We ran r2SCAN with HSE06 band edges on a missing Ge atom in pyrochlore Y2Ge2O7 (Fd-3m) (in the growth that favours it most) and found that its defect formation energy of the +3 charge state for E_F at the valence band edge is 3.45 eV, its defect formation energy of the 0 charge state for E_F at the valence band edge is 7.19 eV, its defect formation energy of the -3 charge state for E_F at the valence band edge is 14.23 eV and its defect formation energy of the -4 charge state for E_F at the valence band edge is 16.90 eV. When orthorhombic Ag3NbSe2S2 (Cmm2) is calculated with r2SCAN+rVV10 with HSE06 band edges, the p-type Fermi-level pinning energy relative to the valence band maximum is -0.05 eV and the n-type doping limit below the CBM is 0.93 eV. We ran DFT-r2SCAN on the orthorhombic Sm(SeO3)Cl(010) surface (Pnma) (outermost layer O, subsurface SmSeOCl, from the bulk band edges) (remark: 4f levels left out) and found that its IP is 7.67 eV. We ran DFT-r2SCAN on a randomly mixed alloy of CdGe0.5Si0.5P2 (I-42d) and found that its mixing enthalpy ΔH_mix is 1.2 meV/atom, its regular-solution interaction parameter is 0.019 eV per shared site, its mass per unit volume is 4.27 g/cm^3 and its excess volume relative to Vegard's law is 0.0 %. We ran r2SCAN+rVV10 with HSE06 band edges on Cd on Sn's site in Cs2CdSn3Se8 (P212121) (site 4a at 0.23 0.43 0.98) (remark: further charges may be stable) and found that its 0–0 transition energy for electron capture starting from charge state -1 is 0.71 eV, its structural relaxation energy after a defect of charge -1 captures an electron is 0.60 eV, its ⟨ħω⟩ (e⁻ capture, initial q = -1) is 17 meV, its lower-bound Huang-Rhys factor for capture of an electron by the defect with charge -1 is 35.7 and its classical barrier for electron capture by multiphonon emission at a center of charge -1 is 0.01 eV. We ran DFT-r2SCAN on Be on Ga's site next to Ca on Ga's site in wurtzite GaN (P63mc) and found that its energy of the lowest-lying structure found with net charge -2 and pair distance 4.5 Å, referenced to the closest pair is -0.06 eV. When a native Rb interstitial in monoclinic RbLiMoO4 (Cc) (in the growth that favours it most) is calculated with r2SCAN with HSE06 band edges (remark: further charges may be stable), the defect formation energy of the +1 charge state for E_F at the valence band edge is -3.65 eV. We ran DFT-r2SCAN on the orthorhombic Ca3InN3(001) surface (Cmcm) (outermost layer Ca3InN3, subsurface Ca3InN3) and found that its half the trace of the surface stress tensor (tensile positive) is 1.6 N/m. We ran DFT-r2SCAN on a neutral missing Mn atom in orthorhombic Mn3Sn2 (Pnma) (site 4c at 0.09 0.25 0.12, Mn-rich) and found that its ΔE_f is 0.23 eV. We ran DFT-r2SCAN on H migration by the interstitial mechanism in HfSiO4 (I41/amd) (zircon-type, charge +1) and found that its migration energy (E_m) parallel to [0 0 1] is 0.38 eV and its three-dimensional diffusion barrier (upper limit) is 0.80 eV. We ran DFT-r2SCAN on the (10-10) surface of Ba3Hf2TiO9 (P-3m1) (ending in half a plane of O over BaTiO and, on the other side, ending in half a plane of O over BaHfO, 2 O and BaHfO) and found that its averaged surface energy E_surf is 1.27 J/m² and its mean surface stress (f_xx + f_yy)/2 (tension positive) is -0.2 N/m. When the (100) surface of MnC2O4·2H2O (C2/c) (ending in H over O) is calculated with r2SCAN+U+rVV10, the site-projected magnetic moment of the outermost Mn atoms is 4.28 μB.